First-principles data

1. Mo2BC (Cmcm): PBEsol mass density 8.76 g/cm3, energy relative to the most stable decomposition products 52 meV atom⁻¹, D(E_F) 0.36 per eV per atom [experiment: density = 8.74 g/cm³ (from unit cell)]
2. silica (C2): r²SCAN mass density 2.23 g/cm3, energy relative to the most stable decomposition products 9 meV atom⁻¹, E_coh per atom 6.46 eV atom⁻¹ [experiment: SiO2 (hexagonal quartz-like): density = 2.65 g/cm³; SiO2 (phase not stated): cohesive energy = 445.8 kcal/mol (atomization energy per formula unit)]
3. Li2Pt3P (P4132): r²SCAN mass density 11.60 g/cm3, energy relative to the most stable decomposition products -85 meV atom⁻¹, E_coh per atom 4.69 eV atom⁻¹, D(E_F) 0.22 per eV per atom
4. lithium iridium telluride (LiIrTe) (P63/mmc): r²SCAN+rVV10 mass density 11.23 g/cm3, energy relative to the most stable decomposition products 686 meV atom⁻¹, E_coh per atom 3.90 eV atom⁻¹, D(E_F) 0.60 per eV per atom
5. Tc-Al compound TcAl2 (P6222): r²SCAN mass density 5.90 g/cm3, energy relative to the most stable decomposition products 39 meV atom⁻¹, E_coh per atom 4.96 eV atom⁻¹, D(E_F) 0.62 per eV per atom
6. Al5C3N (P63/mmc): r²SCAN+rVV10 mass density 3.09 g/cm3, energy relative to the most stable decomposition products 46 meV atom⁻¹, E_coh per atom 5.69 eV atom⁻¹ [experiment: Al5C3N (P63mc): density = 3.039 g/cm³ (X-ray density, X-ray diffraction)]
7. As2SeS2 (P21/c): r²SCAN+rVV10 mass density 4.04 g/cm3, energy relative to the most stable decomposition products 20 meV atom⁻¹, E_coh per atom 3.15 eV atom⁻¹
8. silver nickel gallium telluride (Ag2NiGa2Te5) (Cm): HSE06 mass density 5.89 g/cm3, energy relative to the most stable decomposition products 61 meV atom⁻¹
9. Ba-Pd-Cu compound Ba5Pd4Cu4 (Immm): r²SCAN+rVV10 mass density 6.70 g/cm3, energy relative to the most stable decomposition products 52 meV atom⁻¹, E_coh per atom 3.80 eV atom⁻¹, D(E_F) 0.37 per eV per atom
10. HfTaCP (Pnnm): PBEsol mass density 12.05 g/cm3, energy relative to the most stable decomposition products 1 meV atom⁻¹, D(E_F) 0.137 per eV per atom
11. SmRhBi (Pnma): r²SCAN mass density 11.05 g/cm3, energy relative to the most stable decomposition products 5 meV atom⁻¹, D(E_F) 0.55 per eV per atom
12. cesium yttrium oxide (CsYO2) (P63/mmc): r²SCAN+rVV10 mass density 5.79 g/cm3, energy relative to the most stable decomposition products -61 meV atom⁻¹, E_coh per atom 5.68 eV atom⁻¹
13. Sc4O3N (R-3m), spin-unpolarized: r²SCAN mass density 4.52 g/cm3, D(E_F) 0.33 per eV per atom
14. Li-La-Pr-Ga compound Li2La2Pr4Ga (I4/mmm): r²SCAN mass density 5.40 g/cm3, energy relative to the most stable decomposition products 47 meV atom⁻¹, D(E_F) 0.81 per eV per atom
15. scandium molybdenum nitride (Sc10MoN11) (C2/m): PBEsol mass density 4.85 g/cm3, energy relative to the most stable decomposition products 0 meV atom⁻¹, D(E_F) 0.17 per eV per atom
16. defect chalcopyrite manganese thiogallate: r²SCAN mass density 3.50 g/cm3, energy relative to the most stable decomposition products -17 meV atom⁻¹, E_coh per atom 3.88 eV atom⁻¹ [experiment: MnGa2S4 (α, C2/c): density = 3.6 g/cm³ (X-ray density)]
17. monoclinic tungsten dioxide: r²SCAN+U mass density 10.46 g/cm3 [experiment: density = 11.05 g/cm³]
18. ordered Ga0.5Al0.5I2 (Pna21): r²SCAN mass density 3.82 g/cm3, energy relative to the most stable decomposition products -3 meV atom⁻¹, E_coh per atom 2.56 eV atom⁻¹
19. scandium ruthenium antimonide (ScRu2Sb) (Fm-3m): r²SCAN mass density 9.59 g/cm3, energy relative to the most stable decomposition products -97 meV atom⁻¹, E_coh per atom 5.45 eV atom⁻¹
20. ZnSi2C2 (R-3m): r²SCAN mass density 3.87 g/cm3, energy relative to the most stable decomposition products 318 meV atom⁻¹, E_coh per atom 5.13 eV atom⁻¹, D(E_F) 0.10 per eV per atom
21. Ba4In2Te2Se5 (P4/mbm): r²SCAN+rVV10 mass density 5.65 g/cm3, energy relative to the most stable decomposition products -13 meV atom⁻¹, E_coh per atom 4.24 eV atom⁻¹
22. BeSiP2 (Pna21): r²SCAN mass density 2.46 g/cm3, energy relative to the most stable decomposition products -150 meV atom⁻¹, E_coh per atom 4.26 eV atom⁻¹
23. LiInSb2 (Pca21): r²SCAN+rVV10 mass density 5.35 g/cm3, E_coh per atom 2.76 eV atom⁻¹
24. sodium tantalum sulfide (Na2Ta3S6) (P-62m): r²SCAN mass density 6.11 g/cm3, energy relative to the most stable decomposition products 13 meV atom⁻¹, E_coh per atom 5.35 eV atom⁻¹, D(E_F) 0.30 per eV per atom
25. lithium cadmium aluminum antimonide (LiCdAl3Sb4) (P-42m): r²SCAN+rVV10 mass density 4.61 g/cm3, energy relative to the most stable decomposition products 56 meV atom⁻¹, E_coh per atom 3.07 eV atom⁻¹
26. PtSnO4 (I41md): r²SCAN mass density 9.10 g/cm3, E_coh per atom 4.61 eV atom⁻¹
27. ordered ZnSe0.875S0.125 (F-43m): HSE06 mass density 5.06 g/cm3, energy relative to the most stable decomposition products 5 meV atom⁻¹
28. ordered Ga0.5Al1.5O3 (R3): r²SCAN mass density 4.67 g/cm3, energy relative to the most stable decomposition products 10 meV atom⁻¹, E_coh per atom 6.06 eV atom⁻¹
29. magnesite (magnesium carbonate) (R-3c): r²SCAN mass density 3.02 g/cm3, energy relative to the most stable decomposition products -150 meV atom⁻¹, E_coh per atom 5.78 eV atom⁻¹ [experiment: density = 3.04 g/cm³ (magnesite, synthetic), cohesive energy = 5.649 eV per atom (standard enthalpy of atomization)]
30. CuZn2Au3Si2Te8 (P2): HSE06 mass density 4.88 g/cm3, energy relative to the most stable decomposition products 61 meV atom⁻¹
31. sodium carbide (NaC6) (R-3m): r²SCAN mass density 2.17 g/cm3, energy relative to the most stable decomposition products 15 meV atom⁻¹, E_coh per atom 6.67 eV atom⁻¹, D(E_F) 0.23 per eV per atom
32. LaThSbTe (R3m): r²SCAN+rVV10 mass density 7.81 g/cm3, energy relative to the most stable decomposition products 38 meV atom⁻¹, E_coh per atom 5.36 eV atom⁻¹, D(E_F) 0.67 per eV per atom